First-principles data

Within r2SCAN+rVV10, the etch step (*Si)2(*SiH)Si(NH2) + H2O(g) + H2O(g) → (*Si)2(*SiH)Si(OH) + H2O(g) + NH3(g) (H2O replacing NH2, with a second H2O as the proton's relay) on NH2/H-terminated Si(100)-(2×1) (one of each per dimer, all NH2 on one side of the row) (1.18 nm² cell) is found to have a barrier ZPE correction (referenced to the adsorbed initial state) of -0.09 eV, a change in zero-point energy from the separated reactants to the transition state of 0.08 eV, a zero-point energy correction to the co-adsorption energy of the two reactant molecules of 0.17 eV and a ZPE(separated products) − ZPE(separated reactants) of 0.04 eV. the gas-phase dissociative electron attachment e⁻ + Si2H5(NiPr2) → SiH3SiH2N(CH(CH3)2)CHCH3 + CH3⁻ (parent molecule: (diisopropylamino)disilane) was studied in B2GP-PLYP-D3(BJ)//ωB97X-D3(BJ) (remark: not checked against measurements), where its thermochemical threshold at 0 K equals 3.34 eV. Within r2SCAN+rVV10, the reaction HfCp(NMe2)3 → C11H22HfN3* + H* (by C-H scission; HfCp(NMe2)3 = (cyclopentadienyl)tris(dimethylamido)hafnium) at a full inhibitor layer of butanal (bound by butanal → C4H7O* + ½ H2; 3.8 per nm²), less one molecule per cell, on Ru(0001) (clean surface) (1.57 nm² cell) is found to have a QTAIM charge of the reacting Ru atom at the transition state of 0.08 e, a QTAIM charge of the reacting C atom at the transition state of 0.23 e and a QTAIM charge of the reacting H atom at the transition state of -0.06 e. A C atom (in C3H7Cl2HfO; bonded to 3 H and C; one of 2 alike) of the adsorbed product of the step O-HfCl3* + iPrOH → O-HfCl2(OiPr)* + HCl (earlier: HfCl4 binds at O-H and loses Cl as HCl) on α-cristobalite SiO2 (101) with silanol number αOH = 4.9 nm⁻² (single silanols) (coverage 0.61 per nm²) was studied in PBEsol ΔSCF on r2SCAN+rVV10 geometries (remark: its lab check passed, but had no case like this; the product may have lower forms), where its binding energy Eb of the carbon 1s level with respect to the vacuum level of the surface without adsorbates (calibrated to one measured line) equals 289.99 eV. The reaction O-H* + MoO2Cl2 → O-MoO2Cl* + HCl (first ligand exchange) on bixbyite-structure In2O3(111) surface hydroxylated with 3.4 bridge-bonded OH per nm² (1.78 nm² cell) was studied in transition-state theory on ωB97M-V//r2SCAN+rVV10 (remark: r2SCAN+rVV10 missed its lab check on barriers; a more strongly bound state lies off this path; the products lie above the transition state), where its log10[k(100 °C)/s⁻¹], starting from the adsorbed state equals 4.1, its log10[k(200 °C)/s⁻¹], starting from the adsorbed state equals 6.0, its log10[k(300 °C)/s⁻¹], starting from the adsorbed state equals 7.2 and its log10[k(400 °C)/s⁻¹], starting from the adsorbed state equals 8.1. Within ωB97M-V//ωB97X-D3(BJ), gaseous Cu(NH3) (name: amminecopper) (remark: the ion is at best metastable) is found to have a negative-ion energy change on relaxing from the neutral's geometry of -0.01 eV. SrIrGe3 in I4mm (r2SCAN structure) was studied in r2SCAN+SOC, where its (ρ₀λ)_a, constant mean free path equals 24.9 ×10⁻¹⁶ Ω m², its ρ₀λ product along c (constant mean free path approximation) equals 14.4 ×10⁻¹⁶ Ω m² and its ratio λ/⟨σ⟩ of mean free path to direction-averaged conductivity (constant λ) equals 20.0 ×10⁻¹⁶ Ω m². A Zn atom (neighbours O at 1.99, 2.03, 2.05, 2.09 and 2.44 Å; nearest metal Zn at 2.97 Å) in a-InGaZnO (In:Ga:Zn = 2:2:1) (defect-free, quenched sample 6) was studied in LAK ΔSCF on r2SCAN geometries (remark: not checked against measurements; a learned potential made the glass), where its EB(Zn 2p) − ⟨EB(Zn 2p, defect-free film)⟩ equals 0.11 eV. Fe_Cd at the (111) intrinsic stacking fault in cadmium(II) telluride (CdTe) in F-43m (charge +1) was studied in r2SCAN, where its magnetic moment of the iron atom on the lattice site closest to the fault equals 3.71 Bohr magnetons and its local magnetic moment on Fe in the bulk-like region away from the fault equals 3.71 Bohr magnetons. Within r2SCAN + T-matrix and Boltzmann transport, Mo on C's site in 3C-SiC in F-43m (charge +2, Mo relaxed off the site, no free-carrier scattering, 1e20 defects/cm³) (remark: this method missed its lab check on dopants that give free carriers; the defect's scattering is probably a little low) is found to have a mean phonon scattering rate at 2 THz due solely to defect-induced IFC changes of 0.42 ns⁻¹, a mean phonon scattering rate at 3 THz due solely to defect-induced IFC changes of 2.9 ns⁻¹, a mean phonon scattering rate at 4 THz due solely to defect-induced IFC changes of 19 ns⁻¹, a mean phonon scattering rate at 6 THz due solely to defect-induced IFC changes of 180 ns⁻¹, a mean phonon scattering rate at 8 THz due solely to defect-induced IFC changes of 160 ns⁻¹ and a mean phonon scattering rate at 12 THz due solely to defect-induced IFC changes of 130 ns⁻¹. a single GeS sheet adopting the SnS crystal structure (uniform polarization reversal at fixed lattice) was studied in r2SCAN (remark: not checked against measurements), where its activation barrier for polarization switching equals 678.17 meV per 4-atom cell. A Hf atom (bonded to 7 O at 2.07 to 2.48 Å and 1 Cl at 2.76 Å; bonded to the added Cl; 3.4 Å into the amorphous HfO2 from the electrode's outer plane) at Cl on O's site (2.3 Å into the amorphous HfO2 from the electrode's outer plane) in a stack of metal-insulator-metal stack (amorphous HfO2, TiN(001) electrodes, O excess of 5.2 atoms/nm²) was studied in PBEsol ΔSCF on r2SCAN geometries (remark: atoms' shifts narrowly missed their lab check; one small model of the interface; the stack has a lower, rebuilt form; the oxide's binding energies are probably too high), where its EB^F(Hf 4f, solid) − EB^V(Hf 4f, HfF4 gas) equals -8.27 eV. An In atom (neighbours O at 2.05, 2.07, 2.15, 2.21 and 2.33 Å; nearest metal In at 3.16 Å; 2.75 Å from the defect) at interstitial H (charge +1; as a hydroxyl; nearest metals Ga at 2.5 Å, Zn at 2.6 Å, In at 2.7 Å, Zn at 2.8 Å and In at 3.0 Å) in a-InGaZnO (In:Ga:Zn = 2:1:1) was studied in r2SCAN (remark: such values missed their lab check, which had only other elements; a learned potential made the glass; includes a lasting rearrangement of the glass; the sign means little, as η is near 1), where its ¹¹⁵In nuclear quadrupole coupling constant (C_Q) equals 201 MHz and its quadrupole asymmetry parameter η equals 0.97. Within HSE06, an O vacancy defect near the interface of an amorphous SiO2 film with a β-Ga2O3(-201) substrate (1.4 Å into the amorphous SiO2 from interface 1, at a site bonded to 2 Si) (remark: one site in one model; not converged with the cell's size; this method missed its lab check) is found to have an E(+2/0) − EV(β-Ga2O3) of 3.28 eV, a transition level below conduction band of β-Ga2O3 (+2/0) of 0.91 eV, a +2/0 CTL referenced to the VBM of amorphous SiO2 of 4.10 eV and an EC − Et (+2/0, a-SiO2) of 3.37 eV. the reaction TiF4* + SiH3* → TiF3* + SiH3F* on Si-terminated C49-TiSi2(021) (axes a < c < b) was studied in harmonic transition-state theory on RPBE//rev-vdW-DF2 (remark: the surface itself rearranges; only an estimate, as no saddle converged; further bonds break past the saddle), where its log10 of the reverse rate constant in s⁻¹ at 300 °C, per site at unit coverages equals 9.9. Within r2SCAN, W substituting for Al at the Σ3 (112)[1-10] symmetric tilt grain boundary in CsCl-type RhAl (substituting on the most compressed Al site, one solute atom per 0.87 nm²) (remark: not checked against measurements) is found to have an energy of the segregated solute minus that of the solute on a substitutional site in bulk RhAl of -0.67 eV. Within r2SCAN, the (111) CTB in boron monoarsenide (BAs) in F-43m (a rotation twin, under 2% compressive biaxial strain in the plane, repeated every 36 Å) (remark: not checked against measurements; a shift away from the gap comes only from the repetition) is found to have a calculated band-gap shrinkage of -0.043 eV, a ΔEv relative to the perfect crystal of 0.020 eV and a conduction band offset relative to the perfect crystal (positive upward) of 0.063 eV. Within transition-state theory on HSE06-D3(BJ)//r2SCAN+rVV10, MoCl5 adsorbed on a full inhibitor layer of (dimethylamino)trimethylsilane (bound by SiMe3(NMe2) + H* → SiC3H9* + C2H7N; 3.9 per nm²) on amorphous Ta2O5 with 4.7 OH/nm² (1.27 nm² cell, gas at 10 Pa) (remark: not checked against measurements; one patch of a glass that a learned potential made; the slab has a lower form; with estimated vibrations) is found to have a log10 of the equilibrium site occupancy (fraction of sites) by the intact molecule at 400 °C, neglecting reactions of -8.6. Within transition-state theory on r2SCAN+rVV10, 1-hexene adsorbed on amorphous Si3N4 with 4.3×10¹⁴ cm⁻² NH2 and 4.3×10¹⁴ cm⁻² NH (1.16 nm² cell) (remark: not checked against measurements; one patch of a glass that a learned potential made; the slab has a lower form) is found to have an Arrhenius desorption activation energy of the intact molecule at 250 °C of 0.54 eV, a log10 of the attempt frequency for molecular desorption in s⁻¹ at 250 °C of 16.8, a log10 k_des (k_des in s⁻¹) for desorption of the intact molecule at 150 °C of 10.3, a log10 k_des (k_des in s⁻¹) for desorption of the intact molecule at 250 °C of 11.6, a log10 k_des (k_des in s⁻¹) for desorption of the intact molecule at 350 °C of 12.4 and a log10 k_des (k_des in s⁻¹) for desorption of the intact molecule at 450 °C of 12.9. Within r2SCAN, interstitial H near the interface of Al2O3 on GaN(0001) (3.7 Å into the amorphous Al2O3 from interface 1, the Ga face, (0001), of GaN against Al2O3, bonded to 1 O at charge +1, bonded to 2 Al at charge -1) (remark: one site in one model; its depth differs with its charge; the same calculation in HSE06 missed its lab check) is found to have an effective U for charge state 0 of -3.32 eV. An O atom (bonded to 1 In and 2 Ga; 3.90 Å from the defect) at interstitial H (charge -1; as H on metal; nearest metals Ga at 1.8 Å, In at 2.0 Å, Zn at 2.4 Å, In at 2.5 Å and Ga at 2.8 Å) in a-InGaZnO (In:Ga:Zn = 3:2:1) was studied in r2SCAN (remark: not checked against measurements; a learned potential made the glass; usually not the lowest form at this charge; includes a lasting rearrangement of the glass; without the cell's charged background, about 0.2 eV higher per unit of positive charge; with the core hole its sign may differ), where its initial-state oxygen 1s core-electron binding energy minus its mean value in the film without defects equals -0.14 eV and its O 1s binding energy shift in the initial-state approximation, relative to the same atom without the defect equals 0.00 eV. Within optB88-vdW//r2SCAN+rVV10, the reaction [C5H7O2]* + Hf(OtBu)4 → OtBu* + [C5H7O2]Hf(OtBu)3* (Hf(OtBu)4 = tetrakis(tert-butoxo)hafnium) at a full inhibitor layer of acetylacetone (enol) (bound by Hacac + OH* → C5H7O2* + H2O; 3.3 per nm²), less one molecule per cell, on amorphous HfO2 with 6.7 OH/nm² (1.19 nm² cell) (remark: not checked against measurements; one patch of a glass that a learned potential made) is found to have a reaction energy to the adsorbed products, relative to the separated reactants of -0.26 eV. Within PBEsol, Ti-doped monoclinic ZrO2 (P21/c) with 6.25% of cation sites substituted (clamped to the polar phase's (001) plane at -1% biaxial strain, in its own lowest orientation, one quasi-random Zr30Ti2O64 cell) (remark: not checked against measurements) is found to have a smallest pseudocubic lattice constant of 4.980 Å, an intermediate pseudocubic lattice constant of 5.196 Å and a longest pseudocubic lattice parameter of 5.307 Å. Within r2SCAN-D4//ωB97X-D3(BJ), the gas-phase dissociative electron attachment e⁻ + Se(NEtMe)(OH) → Se(OH) + NEtMe⁻ (remark: not checked against measurements) is found to have a thermochemical threshold at 0 K of 1.55 eV. Within harmonic transition-state theory on r2SCAN+rVV10//rev-vdW-DF2, BCl2(a) → BCl(a) + Cl(a) on the Mo(321) facet (remark: the same calculation in rev-vdW-DF2 missed its lab check on barriers; no saddle, as the path falls straight to the products; a reactant or product has no intact minimum) is found to have a log10 of the reverse rate constant in s⁻¹ at 300 °C, per site at unit coverages of -5.5. The etch step *Zr + *OH + HF(g) → *Zr-F + H2O(g) (HF turning OH into H2O; once the site has reacted with 1 HF) on bare (001) surface of monoclinic ZrO2 (1.07 nm² cell) was studied in RPBE//r2SCAN+rVV10 (remark: not checked against measurements; the surface is metastable, as it has a lower form), where its E_ads of the reactant prior to reaction (more negative = stronger binding) equals -0.27 eV, its ΔE (separated reactants → separated products) equals 0.56 eV, its ΔE_rxn (separated reactants → separated products, most favourable site found) equals -0.30 eV and its energy of the adsorbed products relative to the separated reactants, before desorption equals -0.42 eV. an anatase TiO2 supercell of 8 formula units with 2 Ti replaced by Mg and 2 O vacancies (lowest arrangement found, stress-free, space group P21) was studied in r2SCAN+rVV10 (remark: not checked against measurements; the anatase cell is probably only metastable; the anatase cell is partly reconstructed), where its O contribution to the valence band maximum equals 0.96, its normalised weight w_Ti at the conduction band edge equals 0.94 and its normalised weight w_O at the conduction band edge equals 0.06. The point defect C_i in Al3Ir in P6_3/mmc was studied in RPBE + defect scattering theory (remark: not checked against measurements; the lattice has imaginary phonons in one or more functionals; may depend on the cell's size; spin-orbit coupling would change it), where its average residual resistivity per at.% over crystal directions, dilute limit equals 35.1 μΩ cm per at.%. Within ωB97M-V//ωB97X-D3(BJ), the gas-phase dissociation iPrCp⁻ → C5H4 (SMILES [C]1C=CC=C1) + iPr⁻ (parent molecule: isopropylcyclopentadienyl radical) (remark: not checked against measurements) is found to have an E_diss at 0 K of 6.36 eV. Within r2SCAN+rVV10, a Si atom (bonded to N and 3 C) of gaseous (diethylamino)trimethylsilane (SiMe3(NEt2)) (isolated molecule) is found to have a bond distance R(Si–N) of 1.73 Å, a d_min(Si–C) of 1.87 Å and a length of the longest silicon–carbon bond of 1.88 Å. Si diffusing by the vacancy mechanism in titanium(III) nitride (TiN) in Fm-3m (on Ti's site, paired with a vacancy of Ti) was studied in PBEsol on r2SCAN geometries (remark: the same calculation in r2SCAN missed its lab check), where its activation energy for diffusion with a frozen-in vacancy concentration equals 3.50 eV. The point defect B_Ga in wurtzite gallium mononitride in P6_3mc (charge 0, C3v symmetry, local vibrational mode: the 2nd highest of 4, degenerate) was studied in r2SCAN (remark: may lie within the host's longitudinal optical band), where its harmonic wavenumber ν̃ equals 759 cm-1 and its ω_harm (defect B: ¹¹B → ¹⁰B) equals 773 cm-1.